We ran r2SCAN+U on BiMoO4 (space group Cmcm) and found that its density is 7.47 g/cm³.

When V₅NiRh₄ (space group #47) is calculated with r²SCAN, the density is 9.13 g/cm³.

When Rb₆O (space group #176) is calculated with r²SCAN, the density is 1.82 g/cm³.

When In₂Cr₂TiS₆ (space group #12) is calculated with r²SCAN, the density is 4.09 g/cm³.

We ran r²SCAN on Ba₂La₂MgTi₃O₁₂ (space group #166) and found that its density is 6.09 g/cm³.